Crystal & System & Theory & Remark & Reaction threshold energy from thermochemistry at 0 K [eV] \\
\hline
H⁻ formation from gaseous IrH2F by electron-induced ion-pair dissociation, leaving IrHF⁺ & - & B2GP-PLYP-D3(BJ)//ωB97X-D3(BJ) & not checked against measurements & 12.02 \\
gas-phase dissociative ionization e⁻ + Rh(NMe2) → Rh⁺ + NMe2 + 2 e⁻ & - & PBE0-D3(BJ)//ωB97X-D3(BJ) & not checked against measurements; an atom's spin-orbit lowering may be too small & 9.65 \\
gas-phase dissociative electron attachment e⁻ + SiI(NMe2) → SiI + NMe2⁻ & - & B2GP-PLYP-D3(BJ)//ωB97X-D3(BJ) & not checked against measurements & 3.46 \\
the gas-phase ion-pair formation e⁻ + SiH2(PMe3) → SiH(PMe3)⁺ + H⁻ + e⁻ & - & ωB97M-V//ωB97X-D3(BJ) & not checked against measurements & 8.61 \\
gas-phase dissociative ionization e⁻ + APTES → CH3CH2OSi(O)(OCH2CH3)CH2CH2CH2NH2⁺ (rearranged) + C2H5 + 2 e⁻ & parent molecule: (3-aminopropyl)triethoxysilane & ωB97M-V//ωB97X-D3(BJ) & not checked against measurements & 7.97 \\
gas-phase dissociative ionization e⁻ + c-Si6H12 → H11Si6⁺ (SMILES [SiH]1[SiH2][SiH2][SiH2][SiH2][SiH2]1) + H + 2 e⁻ & parent molecule: cyclohexasilane & CCSD(T)//ωB97X-D3(BJ) & not checked against measurements & 10.15 \\
gas-phase ion-pair formation e⁻ + InMe(Me-amd) → In(Me-amd)⁺ + CH3⁻ + e⁻ & Me-amd: N,N'-dimethylacetamidinato & r2SCAN-D4//ωB97X-D3(BJ) & not checked against measurements & 7.88 \\
gas-phase dissociative ionization e⁻ + GeMe2(OMe) → GeMe2 + OCH3⁺ (rearranged) + 2 e⁻ & - & ωB97M-V//ωB97X-D3(BJ) & not checked against measurements; a structure keeps a stray imaginary mode & 9.74 \\